DFT results

TaCaO3 [#127] was studied in r2SCAN, where its density equals 7.266 g/cm^3, its mean distance to the closest neighbouring atom equals 2.109 angstrom, its unit cell dimension a equals 5.524 angstrom, its c-axis lattice parameter equals 4.030 angstrom and its average nearest-neighbor distance at the 12-coordinate Ca site equals 2.807 angstrom.
Mg2Rb2PAs [#99] was studied in r2SCAN, where its density equals 3.255 g/cm^3, its mean distance to the closest neighbouring atom equals 2.953 angstrom, its unit cell dimension a equals 4.546 angstrom, its c-axis lattice parameter equals 8.036 angstrom and its average nearest-neighbor distance at the 13-coordinate Rb site equals 3.715 angstrom.
MoW3 [P4/mmm] was studied in r2SCAN, where its density equals 16.97 g/cm^3, its mean distance to the closest neighbouring atom equals 2.739 angstrom, its unit cell dimension a equals 3.162 angstrom, its c-axis lattice parameter equals 6.336 angstrom and its average nearest-neighbor distance at the 8-coordinate Mo site equals 2.737 angstrom.
Within HSE06, PbCs2Sb2 [#72] is found to have a density of 4.791 g/cm^3, a mean distance to the closest neighbouring atom of 3.344 angstrom, a unit cell dimension a of 8.201 angstrom, a b-axis length of 15.71 angstrom, a c-axis lattice parameter of 7.711 angstrom and a mean bond length at the Pb site for 4-fold coordination of 2.923 angstrom.
Rh2TaMg [#123] was studied in PBEsol, where its density equals 11.12 g/cm^3, its mean distance to the closest neighbouring atom equals 2.701 angstrom, its unit cell dimension a equals 3.018 angstrom, its c-axis lattice parameter equals 6.741 angstrom and its average nearest-neighbor distance at the 12-coordinate Ta site equals 2.795 angstrom.
NbTl2FrSe4 [#121] was studied in r2SCAN, where its density equals 6.072 g/cm^3, its mean distance to the closest neighbouring atom equals 2.778 angstrom, its unit cell dimension a equals 7.996 angstrom, its c-axis lattice parameter equals 8.903 angstrom and its ⟨dNN⟩ for Se equals 2.410 angstrom.
PdRhIn2 [P4/mmm] was studied in r2SCAN, where its density equals 10.75 g/cm^3, its mean distance to the closest neighbouring atom equals 2.795 angstrom, its unit cell dimension a equals 3.160 angstrom, its c-axis lattice parameter equals 6.793 angstrom and its average nearest-neighbor distance at the 8-coordinate Rh site equals 2.784 angstrom.
Within r2SCAN, B33 PdZr is found to have a density of 8.617 g/cm^3, a mean distance to the closest neighbouring atom of 2.800 angstrom, a unit cell dimension a of 3.374 angstrom, a b-axis length of 10.41 angstrom, a c-axis lattice parameter of 4.339 angstrom and an average nearest-neighbor distance at the 9-coordinate Pd site of 2.842 angstrom.
Within r2SCAN, IrBaAs2 [#166] is found to have a density of 8.768 g/cm^3, a mean distance to the closest neighbouring atom of 2.726 angstrom, a unit cell dimension a of 4.165 angstrom, a c-axis lattice parameter of 18.13 angstrom and an average nearest-neighbor distance at the 6-coordinate Ir site of 2.563 angstrom.
Within HSE06, TlNa2KBr2Cl2 [#10] is found to have a density of 3.600 g/cm^3, a mean distance to the closest neighbouring atom of 3.034 angstrom, a unit cell dimension a of 7.563 angstrom, a b-axis length of 4.351 angstrom, a c-axis lattice parameter of 7.715 angstrom and a lattice angle β of the conventional cell of 109.1 °.
AlGa4P3NSb [#8] was studied in r2SCAN, where its density equals 4.541 g/cm^3, its mean distance to the closest neighbouring atom equals 2.221 angstrom, its unit cell dimension a equals 19.86 angstrom, its b-axis length equals 3.814 angstrom, its c-axis lattice parameter equals 5.357 angstrom and its lattice angle β of the conventional cell equals 105.5 °.
Sn2Zn2Se3Te [#8] was studied in PBEsol, where its density equals 5.808 g/cm^3, its mean distance to the closest neighbouring atom equals 2.578 angstrom, its unit cell dimension a equals 14.80 angstrom, its b-axis length equals 4.064 angstrom, its c-axis lattice parameter equals 7.147 angstrom and its lattice angle β of the conventional cell equals 102.9 °.
Within r2SCAN, CuMnIr2Mg8 [#89] (remark: not the ground state) is found to have a density of 5.193 g/cm^3, a mean distance to the closest neighbouring atom of 2.672 angstrom, a unit cell dimension a of 6.471 angstrom, a c-axis lattice parameter of 5.325 angstrom, a mean bond length at the Cu site for 10-fold coordination of 2.674 angstrom and a mean bond length at the Mn site for 10-fold coordination of 2.773 angstrom.
AuCuBa4 [#10] was studied in r2SCAN, where its density equals 5.425 g/cm^3, its mean distance to the closest neighbouring atom equals 3.405 angstrom, its mean bond length at the Cu site for 8-fold coordination equals 3.407 angstrom and its mean bond length at the Au site for 8-fold coordination equals 3.407 angstrom.
BaAl2AgGe [I4mm] was studied in r2SCAN, where its density equals 5.413 g/cm^3, its mean distance to the closest neighbouring atom equals 2.792 angstrom, its unit cell dimension a equals 4.402 angstrom, its c-axis lattice parameter equals 11.77 angstrom and its average nearest-neighbor distance at the 4-coordinate Al site equals 2.673 angstrom.
Within r2SCAN, VY2PO8 [#119] is found to have a density of 4.234 g/cm^3, a mean distance to the closest neighbouring atom of 1.739 angstrom, a unit cell dimension a of 7.026 angstrom, a c-axis lattice parameter of 6.161 angstrom, a mean bond length at the P site for 4-fold coordination of 1.545 angstrom and a mean bond length at the V site for 4-fold coordination of 1.705 angstrom.
Within HSE06, RbCuZnSe2 [Cmme] is found to have a density of 4.608 g/cm^3, a mean distance to the closest neighbouring atom of 2.584 angstrom, a unit cell dimension a of 6.205 angstrom, a b-axis length of 14.02 angstrom, a c-axis lattice parameter of 6.171 angstrom and a mean bond length at the Cu site for 2-fold coordination of 2.280 angstrom.
LaNiCuSi2 [I-4m2] was studied in r2SCAN, where its density equals 6.345 g/cm^3, its mean distance to the closest neighbouring atom equals 2.539 angstrom, its unit cell dimension a equals 4.134 angstrom, its c-axis lattice parameter equals 9.717 angstrom and its average nearest-neighbor distance at the 16-coordinate La site equals 3.185 angstrom.
Ge4SSeTe2 [#160] was studied in r2SCAN, where its density equals 5.427 g/cm^3, its mean distance to the closest neighbouring atom equals 2.695 angstrom, its unit cell dimension a equals 4.023 angstrom, its c-axis lattice parameter equals 43.01 angstrom and its average nearest-neighbor distance at the 6-coordinate Ge site equals 2.956 angstrom.
YBa3 [#65] was studied in r2SCAN, where its density equals 3.945 g/cm^3, its mean distance to the closest neighbouring atom equals 3.900 angstrom, its unit cell dimension a equals 4.780 angstrom, its b-axis length equals 6.586 angstrom, its c-axis lattice parameter equals 13.39 angstrom and its average nearest-neighbor distance at the 8-coordinate Y site equals 3.957 angstrom.
Within r2SCAN, HfTiB4 [Immm] is found to have a density of 8.064 g/cm^3, a mean distance to the closest neighbouring atom of 2.000 angstrom, a unit cell dimension a of 3.085 angstrom, a b-axis length of 5.339 angstrom, a c-axis lattice parameter of 6.741 angstrom and an average nearest-neighbor distance at the 12-coordinate Ti site of 2.449 angstrom.
Within HSE06, InB2AlN4 [I-4] is found to have a density of 5.227 g/cm^3, a mean distance to the closest neighbouring atom of 1.705 angstrom, a unit cell dimension a of 4.278 angstrom, a c-axis lattice parameter of 7.620 angstrom and an average nearest-neighbor distance at the 4-coordinate B site of 1.614 angstrom.
Within HSE06, CsRbLi2BrCl3 [Cm] is found to have a density of 2.885 g/cm^3, a mean distance to the closest neighbouring atom of 2.667 angstrom, a unit cell dimension a of 15.01 angstrom, a b-axis length of 4.205 angstrom, a c-axis lattice parameter of 7.634 angstrom and a lattice angle β of the conventional cell of 90.41 °.
CdSrOTe [#36] was studied in HSE06, where its density equals 5.382 g/cm^3, its mean distance to the closest neighbouring atom equals 2.403 angstrom, its unit cell dimension a equals 4.307 angstrom, its b-axis length equals 14.75 angstrom, its c-axis lattice parameter equals 6.675 angstrom and its mean bond length at the Cd site for 2-fold coordination equals 2.183 angstrom.
Li3SbS3Te [#160] was studied in r2SCAN, where its density equals 2.495 g/cm^3, its mean distance to the closest neighbouring atom equals 2.435 angstrom, its unit cell dimension a equals 9.214 angstrom, its c-axis lattice parameter equals 9.950 angstrom and its average nearest-neighbor distance at the 3-coordinate Sb site equals 2.351 angstrom.
In experiments on unstrained ZnO (P63mc), the density is 5.61 g/cm³ (bulk). Within r2SCAN, B3 zinc monoxide (biaxial ε∥ = -1.6%, (110) plane) is found to have a density of 5.779 g/cm^3, a mean distance to the closest neighbouring atom of 1.966 angstrom, a shortest center-to-vertex distance in the Zn coordination polyhedron of 1.966 angstrom, a maximum first-shell Zn–neighbour separation r_max of 1.967 angstrom and a (110) out-of-plane strain of 1.620 %.
AuSr2As [#225] was studied in r2SCAN, where its density equals 6.724 g/cm^3, its mean distance to the closest neighbouring atom equals 3.298 angstrom, its unit cell dimension a equals 7.616 angstrom and its average nearest-neighbor distance at the 8-coordinate Sr site equals 3.298 angstrom.
MoRu2Nb3 [#38] was studied in r2SCAN, where its density equals 9.928 g/cm^3, its mean distance to the closest neighbouring atom equals 2.673 angstrom, its unit cell dimension a equals 4.532 angstrom, its b-axis length equals 4.449 angstrom, its c-axis lattice parameter equals 9.569 angstrom and its average nearest-neighbor distance at the 8-coordinate Ru site equals 2.771 angstrom.
Au2GeTe3 [#36] was studied in r2SCAN+D3(BJ) (remark: doubtful: the cells may differ in a second way, such as a distortion that only some of them made, so their differences needn't come from the stated change), where its density equals 7.860 g/cm^3, its mean distance to the closest neighbouring atom equals 2.641 angstrom, its unit cell dimension a equals 13.10 angstrom, its b-axis length equals 7.571 angstrom, its c-axis lattice parameter equals 7.239 angstrom and its average nearest-neighbor distance at the 4-coordinate Ge site equals 2.644 angstrom.
Within r2SCAN, CdBe2S2Se [#36] is found to have a density of 4.146 g/cm^3, a mean distance to the closest neighbouring atom of 2.212 angstrom, a unit cell dimension a of 11.38 angstrom, a b-axis length of 6.429 angstrom, a c-axis lattice parameter of 5.987 angstrom and an average nearest-neighbor distance at the 4-coordinate Be site of 2.157 angstrom.
MgZn4S5 [I-4m2] was studied in r2SCAN, where its density equals 3.674 g/cm^3, its mean distance to the closest neighbouring atom equals 2.349 angstrom, its unit cell dimension a equals 3.845 angstrom, its c-axis lattice parameter equals 27.28 angstrom and its average nearest-neighbor distance at the 4-coordinate S site equals 2.358 angstrom.
Within r2SCAN, Lu2ZnO4 [#227] is found to have a density of 8.479 g/cm^3, a mean distance to the closest neighbouring atom of 2.108 angstrom, a unit cell dimension a of 9.089 angstrom and an average nearest-neighbor distance at the 4-coordinate Zn site of 2.064 angstrom.